1. IrAl (Pm-3m), Pt migration by the vacancy mechanism, on Ir's site, paired with a vacancy of Ir: RPBE on r²SCAN geometries (remark: the same calculation in r2SCAN missed its lab check; an upper bound) E_a for diffusion at constant c_v 4.18 eV
2. niobium diboride (P6/mmm), Mg diffusion by exchange with a vacancy, Nb-site substitutional–vacancy pair, vacancy also on the Nb site: r2SCAN (remark: this method missed its lab check; the ideal crystal is unstable in this method) E_a for diffusion at constant c_v 6.19 eV
3. tantalum hemicarbide (P3̄m1), Sb diffusion by exchange with a vacancy, Ta-site substitutional–vacancy pair, vacancy also on the Ta site: r2SCAN (remark: this method missed its lab check) E_a for diffusion at constant c_v 3.03 eV
4. NbC (Fm-3m), In migration by the vacancy mechanism, on Nb's site, paired with a vacancy of Nb: PBEsol on r²SCAN geometries (remark: the same calculation in r2SCAN missed its lab check; the ideal crystal is unstable in this method; an upper bound) E_a for diffusion at constant c_v 3.82 eV
5. TiSi (Pnma), Sb migration by the vacancy mechanism, on Si's site, paired with a vacancy of Si, axes b < c < a: optB86b-vdW on r²SCAN geometries (remark: the same calculation in r2SCAN missed its lab check) E_a for diffusion at constant c_v 2.79 eV
6. hafnium carbide (Fm3̄m), Re diffusion by exchange with a vacancy, Hf-site substitutional–vacancy pair, vacancy also on the Hf site: r2SCAN (remark: this method missed its lab check; a lower path may be missing) E_a for diffusion at constant c_v 4.32 eV
7. titanium nitride (Fm3̄m), Cd diffusion by exchange with a vacancy, Ti-site substitutional–vacancy pair, vacancy also on the Ti site: optB86b-vdW on r²SCAN geometries (remark: the same calculation in r2SCAN missed its lab check) E_a for diffusion at constant c_v 3.52 eV
8. OsAl (Pm3̄m), K diffusion by exchange with a vacancy, Os-site substitutional–vacancy pair, vacancy also on the Os site: optB86b-vdW on r²SCAN geometries (remark: the same calculation in r2SCAN missed its lab check; an upper bound) E_a for diffusion at constant c_v 2.34 eV
9. trinickel silicide (Pm3̄m), Hf diffusion by exchange with a vacancy, starting from Hf_Ni + V_Ni, lowest-energy pair with Hf moved to the Si site: PBEsol on r²SCAN geometries (remark: the same calculation in r2SCAN missed its lab check; an upper bound) E_a for diffusion at constant c_v 0.72 eV
10. TiSi2 (Cmcm), Zn migration by the vacancy mechanism, on Si's site, paired with a vacancy of Si, axes a < c < b: RPBE on r²SCAN geometries (remark: the same calculation in r2SCAN missed its lab check) E_a for diffusion at constant c_v 0.86 eV
11. tantalum nitride (P6̄m2), Be diffusion by exchange with a vacancy, N-site substitutional–vacancy pair, vacancy also on the N site: r2SCAN (remark: this method missed its lab check; may not be converged with the cell's size) E_a for diffusion at constant c_v 3.03 eV
12. dimolybdenum carbide (Pbcn), Pd diffusion by exchange with a vacancy, substituting for Mo, with an Mo vacancy partner, cell setting a < c < b: r2SCAN (remark: this method missed its lab check) E_a for diffusion at constant c_v 2.38 eV
13. diniobium nitride (P3̄1m), Y diffusion by exchange with a vacancy, Nb-site substitutional–vacancy pair, vacancy also on the Nb site: RPBE on r²SCAN geometries (remark: the same calculation in r2SCAN missed its lab check) E_a for diffusion at constant c_v 3.11 eV
14. Ta₂AlC (P6₃/mmc), Y diffusion by exchange with a vacancy, starting from Y_Al + V_Al, lowest-energy pair with Y moved to the Ta site: r2SCAN (remark: this method missed its lab check; an upper bound) E_a for diffusion at constant c_v 0.81 eV
15. RuTi (Pm3̄m), Na diffusion by exchange with a vacancy, Ti-site substitutional–vacancy pair, vacancy also on the Ti site: optB86b-vdW on r²SCAN geometries (remark: the same calculation in r2SCAN missed its lab check; may not be converged with the cell's size; an upper bound) E_a for diffusion at constant c_v 2.99 eV
16. Ti₂CN (I4₁/amd), Be diffusion by exchange with a vacancy, ordered alloy, substitutional on the Ti site, paired with a Ti vacancy: RPBE on r²SCAN geometries (remark: the same calculation in r2SCAN missed its lab check) E_a for diffusion at constant c_v 3.15 eV
17. Mo3Si (Pm-3n), Y migration by the vacancy mechanism, on Mo's site, paired with a vacancy of Mo: r2SCAN (remark: this method missed its lab check) E_a for diffusion at constant c_v 2.75 eV
18. zirconium disilicide (Cmcm), Zn diffusion by exchange with a vacancy, replacing Si, paired with a vacancy on the Si sublattice, axis lengths c < a < b: optB86b-vdW on r²SCAN geometries (remark: the same calculation in r2SCAN missed its lab check) E_a for diffusion at constant c_v 1.39 eV
19. NiSi (Pnma), Ir migration by the vacancy mechanism, starting from Ir on Si's site and a vacancy of Si, whose lowest pair has Ir moved to Ni's site, axes b < a < c: optB86b-vdW on r²SCAN geometries (remark: the same calculation in r2SCAN missed its lab check) E_a for diffusion at constant c_v 0.56 eV
20. molybdenum monocarbide (P6̄m2), Os diffusion by exchange with a vacancy, C-site substitutional–vacancy pair, vacancy also on the C site: RPBE on r²SCAN geometries (remark: the same calculation in r2SCAN missed its lab check) E_a for diffusion at constant c_v 1.65 eV
21. niobium nitride (P6̄m2), Li diffusion by exchange with a vacancy, Nb-site substitutional–vacancy pair, vacancy also on the Nb site: optB86b-vdW on r²SCAN geometries (remark: the same calculation in r2SCAN missed its lab check) E_a for diffusion at constant c_v 1.63 eV
22. zirconium carbide (Fm3̄m), Ni diffusion by exchange with a vacancy, C-site substitutional–vacancy pair, vacancy also on the C site: PBEsol on r²SCAN geometries (remark: the same calculation in r2SCAN missed its lab check) E_a for diffusion at constant c_v 2.42 eV
23. zirconium nitride (Fm3̄m), Hf diffusion by exchange with a vacancy, Zr-site substitutional–vacancy pair, vacancy also on the Zr site: PBEsol on r²SCAN geometries (remark: the same calculation in r2SCAN missed its lab check) E_a for diffusion at constant c_v 4.64 eV
24. Ni₂Al₃ (P3̄m1), Mo diffusion by exchange with a vacancy, Ni-site substitutional–vacancy pair, vacancy also on the Ni site: RPBE on r²SCAN geometries (remark: the same calculation in r2SCAN missed its lab check; an upper bound) E_a for diffusion at constant c_v 1.45 eV